compound; space group; system; method; result
hafnium zirconium sulfide (Hf2ZrS6); P-31m, No. 162; -; PET-OMAD-S+D3(BJ) (machine-learned potential); volume per atom 20.3 Å3/atom
MgSbO2F; P21/m, No. 11; uniaxially strained by +2% along [001]; r²SCANh; theoretical minimum direct band gap 4.866 eV
hafnium cobalt nitride (Hf2CoN); Cmcm, No. 63; -2.4% uniaxial deformation along [010], cell otherwise fixed; rVV10; DOS near E_F (about ±0.2 eV) 0.683 states/eV per atom
rubidium sodium zinc phosphide (RbNaZn2P2); P4mm, No. 99; -; DD-RSH-CAM; theoretical E_g 1.44 eV